First-principles data

crystal & space group & functional & remark & volume per atom [Å3/atom] \\
\hline
AuReO4 & I-4 & r2SCAN meta-GGA & doubtful: it relaxed to a cell whose proportions differ from the given one's by over 8% & 18 \\